Computed values

When Nb incorporated on the Hf sublattice neighboring Al incorporated on the Hf sublattice in m-HfO2 (charge +1, spin 1/2, about C1 symmetry, nucleus: Hf with 7 O at 2.03 to 2.28 Å, 2.28 Å from the atom with the most spin) is calculated with HSE06 (remark: a lower, rearranged state exists; the isotropic part lacks core polarization), the principal ¹⁷⁷Hf hyperfine value (smallest in size) is -13.5 MHz, the principal ¹⁷⁷Hf hyperfine value (middle in size) is -14.3 MHz and the principal ¹⁷⁷Hf hyperfine value (largest in size) is -16.2 MHz.